Computed values

Compound & Symmetry & System & Theory & Remark & Surface energy [J/m²] \\
\hline
TiRu$_6$Al$_5$(010) slab & Cmmm & 6.3 Å film & DFT-PBEsol & - & 2.51 \\
WMoRu6 & P-3m1 & (0001) surface, 8.6 Å film & PET-OMAD-S (machine-learned potential) & - & 2.73 \\
rock-salt ScSe & Fm-3m & (110) surface, 3.8 Å film & r²SCAN+D3(BJ) & - & 1.06 \\
Cd2HgTe3 & Cmc21 & (100) surface, 13.8 Å film & r²SCAN+rVV10 & - & 0.33 \\
α-rhombohedral B(10$\bar{1}$1) slab & - & 8.0 Å film & DFT (LDA) & - & 2.69 \\
Sc3SnO & P4/mbm & (100) surface, 9.2 Å film & optB86b-vdW & doubtful: it includes the strain energy of another functional's geometry & 1.48 \\
SrCuBi(11$\bar{2}$0) slab & P$\bar{6}$m2 & 18.2 Å film & TM & doubtful: it includes the strain energy of another functional's geometry & 0.84 \\
MgYRh(010) slab & Pnma & 8.1 Å film & DFT (LDA) & doubtful: it includes the strain energy of another functional's geometry & 1.36 \\
IrAg$_2$CuAl$_4$(11$\bar{2}$0) slab & P3m1 & 10.5 Å film & r²SCAN+SOC & doubtful: it includes the strain energy of another functional's geometry & 1.38 \\
CrSi2-type NbGe$_2$(0001) slab & - & 6.8 Å film & r²SCAN+SOC & doubtful: it includes the strain energy of another functional's geometry & 1.92 \\
YAuO$_2$(11$\bar{2}$0) slab & R$\bar{3}$m & 12.4 Å film & DFT (r2SCAN) & - & 1.06 \\
ZrCoPt$_2$(100) slab & I4/mmm & 3.9 Å film & SevenNet-l3i5 (machine-learned potential) & - & 1.78 \\
CdHg$_2$Se$_2$Te(110) slab & Cmc2$_1$ & 13.2 Å film & DFT-PBEsol & - & 0.20 \\
Ga$_2$GeTe(110) slab & I$\bar{4}$2d & 12.6 Å film & DFT (LDA) & doubtful: it includes the strain energy of another functional's geometry & 0.68 \\
Cd$_2$Zn$_3$S$_5$(100) slab & C2 & 8.8 Å film & DFT (r2SCAN) & - & 0.92 \\
MnFe(10$\bar{1}$0) slab & P$\bar{3}$m1 & 4.2 Å film & DFT-PBEsol & doubtful & 3.26 \\
Ca$_4$Mg(001) slab & P$\bar{4}$2$_1$c & 7.7 Å film & hybrid DFT (HSE06) & doubtful: it includes the strain energy of another functional's geometry & 0.57 \\
CrCo(001) slab & Pmma & 12.9 Å film & MACE-MPA-0 (machine-learned potential) & - & 2.63 \\
Mg$_2$CdTe$_3$(010) slab & Cc & 13.7 Å film & HISS & doubtful: it includes the strain energy of another functional's geometry & 0.33 \\
LaBiO$_2$Se(010) slab & P2$_1$/m & 8.1 Å film & hybrid DFT (HSE06) & - & 0.54 \\
BaCuAs(001) slab & P2$_1$3 & 9.9 Å film & PET-OMAD-S+D3(BJ) (machine-learned potential) & - & 1.01 \\
SrInP & P4/nmm & (100) surface, 10.7 Å film & DFT-PBEsol & - & 0.79 \\
ScHfGe$_4$(010) slab & Amm2 & 5.7 Å film & DFT (r2SCAN) & doubtful: the cells may differ in a second way, such as a distortion that only some of them made, so their differences needn't come from the stated change & 1.72 \\
scheelite LuNbO$_4$(001) slab & - & 5.4 Å film & hybrid DFT (HSE06) & - & 0.84 \\